| crystal | symmetry | case | observed | theory | result |
|---|---|---|---|---|---|
| ordered Mg0.8Zn0.2O | #139 | external pressure of 12 GPa | - | HSE | calculated lowest direct bandgap 6.082 eV |
| strontium aluminum arsenide (Sr3Al2As4) | #15 | (100) biaxial strain, ε = +0.75% | - | HSE | calculated lowest direct bandgap 1.842 eV |
| Zn2GeSiN4 | Pm | - | - | HSE12 | calculated lowest direct bandgap 2.444 eV |
| tetragonal rutile tin dioxide | - | under uniaxial strain of +3.6% in the [001] direction, other dimensions fixed | SnO2 (P42/mnm): band gap = 3.6 eV (n-type) | HSE | calculated lowest direct bandgap 2.262 eV |
| yttrium indium gallium nitride (YIn3GaN5) | #160 | using the ScIn3GaN5 cell parameters | - | HSE | calculated lowest direct bandgap 1.453 eV |
| ordered In0.75Ga0.25N | #160 | - | - | HSE | calculated lowest direct bandgap 0.784 eV |
| lithium carbide (LiC) | #71 | - | - | mBJ | calculated lowest direct bandgap 4.261 eV |
| zirconium tin oxide (ZrSnO4) | #65 | external pressure of 4 GPa | - | HISS | calculated lowest direct bandgap 5.155 eV |
| B4PAsSb2 | #160 | under uniaxial strain of +1% in the [11-20] direction | - | optB88-vdW | calculated lowest direct bandgap 1.338 eV |
| cesium titanium bromide (Cs2TiBr6) | #225 | - | - | DD-r2SCANH | calculated lowest direct bandgap 4.012 eV |
| yttrium pyrogermanate (Y2Ge2O7) | #12 | (001) biaxial strain, ε = +2% | - | HSE | calculated lowest direct bandgap 5.779 eV; strain energy E_s 6.356 meV per atom; mean biaxial stress (tension positive) 3.575 GPa |
| lithium mercury nitride (Li4HgN2) | #166 | - | - | r2SCAN50 | calculated lowest direct bandgap 4.770 eV |